We ran r2SCAN on monoclinic Li$_{3}$Pm$_{2}$TbSe$_{6}$ in C2/m and found that its electron mass (along b) is 0.41 m_e, its electron mass (along a) is 0.42 m_e and its electron mass (normal to the ab plane) is 0.51 m_e.
When triclinic LiCo$_{8}$O$_{16}$ in P1 is calculated with r2SCAN+U, the mean Bader basin volume (Li) is 3.2 Å³, the mean Bader basin volume (Co) is 6.8 Å³ and the mean Bader basin volume (O) is 12.6 Å³.